DFT results

crystal & case & method & remark & change in ionisation energy from the bare film (from the bulk band edge, mean of both faces) [eV] \\
\hline
a free-standing (010) film of 6 cation layers cut from polar orthorhombic (Pca21) HfO2 & polar axis c, with 2 HF taken up on each face per 26 Å² cell & r2SCAN+rVV10 & not checked against measurements; the bare film is only metastable; sensitive to the arrangement of H & 0.14 \\